formula  space group  functional  remark  energy required to release solid sulfur (RPA) [eV per S atom]
Ba2HgS3  #62  the RPA on a reaction (on r2SCAN's orbitals)  -  0.65
RhPS  P213  the RPA on a reaction (on r2SCAN's orbitals)  -  1.07
KPt2S3  #166  the RPA on a reaction (on r2SCAN's orbitals)  -  0.81
Hg2ZnS3  Cmc21  the RPA on a reaction (on r2SCAN's orbitals)  -  0.38
OsPS  #14  the RPA on a reaction (on r2SCAN's orbitals)  -  0.71
Ag2TeS3  Cc  the RPA on a reaction (on r2SCAN's orbitals)  -  0.08
Hg4S6Si  #9  the RPA on a reaction (on r2SCAN's orbitals, with some energies from r2SCAN)  with the correction of another form of a product  0.43
NaRbS  #129  the RPA on a reaction (on r2SCAN's orbitals)  -  3.95
sulvanite Cu3VS4  P-43m  the RPA on a reaction (on r2SCAN's orbitals)  -  0.99
CuGaS4Zn2  #121  the RPA on a reaction (on r2SCAN's orbitals)  -  1.28
cooperite (PtS)  -  the RPA on a reaction (on r2SCAN's orbitals)  -  0.87